First-principles data

Formula	Space group	Method	Energy of formation [eV/atom]	observed
AlIn3SeS5	P3_1, No. 144	HSE06 hybrid DFT	-0.8	-
MgSrGe	Pnma, No. 62	r2SCANh	-0.6	-
Ag2AlBO4	I-4	r2SCAN meta-GGA	-1.9	-
Sr3As2O6	R-3, No. 148	r2SCAN meta-GGA	-2.5	-
V2Pb2Sr7N6	C2/m, No. 12	r2SCAN+rVV10	-1.1	-
manganese(II) tungstate	P2/c, No. 13	r2SCAN meta-GGA	-2.3	formation enthalpy = -1305 kJ/mol (monoclinic, 298 K)
Lu3Ga5O12 garnet	-	HSE06 hybrid DFT	-2.6	-
Al3ScCo2O8	P4_332, No. 212	r2SCAN+U	-2.9	-